DFT results

Q: What does a photodiode's simulation (drift-diffusion, with HSE06's gap and AMSET on r2SCAN's bands) give for BaMgTe2O7 in #40?
A: The bandwidth (BW) as a photodiode is 1.52 GHz, the bandwidth-efficiency product (BEP) is 1.52 GHz, the saturation photocurrent density is 218.5 A/cm² and the quantum efficiency η at λ = 213 nm is 100 %.

Q: What does LDA give for Co3Si in #194?
A: The bulk modulus B0 is 294 GPa.